At the r²SCAN+rVV10 level, Ba replacing Cs in Cs2MnTe2 (space group C2/c) (1 in 12) (remark: doubtful) shows a net spin magnetic moment per cell of 0.000 μ_B and a maximum atom-resolved spin moment of 4.344 μ_B.

According to r²SCAN+D4, the neutral Sb vacancy in cubic aluminum antimonide (32-atom cell) (remark: doubtful) has a net spin magnetic moment per cell of 1 μ_B.

According to r²SCAN+rVV10, the neutral N vacancy (site 1 of 2) in boron nitride (space group P-6m2) (36-atom cell) has a net spin magnetic moment per cell of 1 μ_B and a maximum atom-resolved spin moment of 0.103 μ_B.

At the WC level, P replacing Si (next to 4 Si) in ordered Sn0.25Si0.75 (space group P-3m1) (1 in 24) (remark: doubtful) shows a net spin magnetic moment per cell of 0.230 μ_B and a maximum atom-resolved spin moment of 0.014 μ_B.

According to PBEsol, In replacing Ti (site 1 of 2) in ordered Ba0.5Sr0.5TiO3 (space group P4mm) (1 in 8) (remark: doubtful) has a net spin magnetic moment per cell of 0.284 μ_B and a maximum atom-resolved spin moment of 0.020 μ_B.

At the PBEsol level, a neutral H interstitial in ordered MgSn0.25Si0.75N2 (space group P-4) (32-atom cell) shows a net spin magnetic moment per cell of 0.926 μ_B and a maximum atom-resolved spin moment of 0.193 μ_B.

According to r2SCAN, C substituting for N (next to 1 Al, 1 Ga and 2 In) in InGa2Al3N6 (space group Cm) (1 in 18) (remark: doubtful: two programs disagree under PBEsol) has a net spin magnetic moment per cell of 0.998 μ_B.

At the LDA level, a neutral Sn vacancy (site 1 of 2) in GeSn3O8 (space group P2/m) (48-atom cell) (remark: doubtful: the moment doesn't fit the electron count, so bands are partly filled on this k-mesh) shows a net spin magnetic moment per cell of 3.869 μ_B and a maximum atom-resolved spin moment of 0.501 μ_B.

According to PBEsol, a neutral Y vacancy in YAl2N3 (space group P-3m1) (24-atom cell) (remark: doubtful: the moment doesn't fit the electron count, so bands are partly filled on this k-mesh) has a net spin magnetic moment per cell of 2.395 μ_B and a maximum atom-resolved spin moment of 0.175 μ_B.

At the HSE06 level, Br replacing Se (site 2 of 3) in ordered ZrS0.5Se1.5 (space group P3m1) (1 in 12) (remark: doubtful) shows a net spin magnetic moment per cell of 0.500 μ_B and a maximum atom-resolved spin moment of 0.076 μ_B.

At the PBEsol level, the neutral Si vacancy (site 1 of 2) in Si4C3Ge (space group P63mc) (32-atom cell) (remark: doubtful: the moment doesn't fit the electron count, so bands are partly filled on this k-mesh) shows a net spin magnetic moment per cell of 0.811 μ_B and a maximum atom-resolved spin moment of 0.195 μ_B.

At the PBE level, N replacing O (next to 2 Hf) in GeHf2O6 (space group C222) (4.17% N) shows a net spin magnetic moment per cell of 1.004 μ_B and a maximum atom-resolved spin moment of 0.526 μ_B.

According to PBEsol, the neutral vacancy in silicon (space group R-3m) (under +1% of biaxial strain in the (111) plane, 32-atom cell) (remark: doubtful: the moment doesn't fit the electron count, so bands are partly filled on this k-mesh) has a net spin magnetic moment per cell of 0.663 μ_B and a maximum atom-resolved spin moment of 0.053 μ_B.

According to mBJ, In replacing Sn (site 1 of 2) in ordered Mg0.5Cd0.5SnO3 (space group R3) (1 in 8) has a net spin magnetic moment per cell of 1 μ_B and a maximum atom-resolved spin moment of 0.130 μ_B.

At the PBE+D3(BJ) level, Al replacing Sn in a sheet of SnSb2Te4 (under +1% of biaxial strain in its plane, 1 in 4) (remark: doubtful: the moment doesn't fit the electron count, so bands are partly filled on this k-mesh) shows a net spin magnetic moment per cell of 0.755 μ_B and a maximum atom-resolved spin moment of 0.203 μ_B.

According to PBE, V substituting for Sn in HfSnO4 (space group P-4m2) (1 in 4) has a net spin magnetic moment per cell of 0.972 μ_B and a maximum atom-resolved spin moment of 0.849 μ_B.

According to PBE, N substituting for O (site 1 of 3) in Na5MnO4 (space group Pmn21) (12.5% N) has a net spin magnetic moment per cell of 7 μ_B and a maximum atom-resolved spin moment of 2.784 μ_B.

According to RPBE, a neutral N vacancy (site 3 of 6) in In2Ga3AlN6 (space group P3m1) (48-atom cell) (remark: doubtful) has a net spin magnetic moment per cell of 0.250 μ_B and a maximum atom-resolved spin moment of 0.028 μ_B.

At the WC level, As replacing S (site 2 of 3) in ordered SnS1.75Se0.25 (space group R3m) (7.14% As) (remark: doubtful) shows a net spin magnetic moment per cell of 0.321 μ_B and a maximum atom-resolved spin moment of 0.144 μ_B.

At the BLYP level, Sn replacing Al in aluminum phosphate (space group I-4) (1 in 5) shows a net spin magnetic moment per cell of 1 μ_B and a maximum atom-resolved spin moment of 0.352 μ_B.

According to PBE, a neutral P interstitial in ordered In0.5Al0.5P (space group P-4m2) (32-atom cell) (remark: doubtful: the moment doesn't fit the electron count, so bands are partly filled on this k-mesh) has a net spin magnetic moment per cell of 0.536 μ_B and a maximum atom-resolved spin moment of 0.020 μ_B.

According to SCAN, Sb replacing Ge (site 1 of 2) in ordered Ge1.5Si1.5N4 (space group C2) (1 in 6) has a net spin magnetic moment per cell of 1 μ_B and a maximum atom-resolved spin moment of 0.208 μ_B.

According to WC, Bi substituting for Ge (site 1 of 2) in Ge3TiO8 (space group C2/m) (11.1% Bi) (remark: doubtful) has a net spin magnetic moment per cell of 0.333 μ_B and a maximum atom-resolved spin moment of 0.068 μ_B.

According to PBE, Ta replacing W in ordered W0.5Mo0.5O3 (space group P21) (1 in 4) (remark: doubtful) has a net spin magnetic moment per cell of 0.000 μ_B and a maximum atom-resolved spin moment of 0.000 μ_B.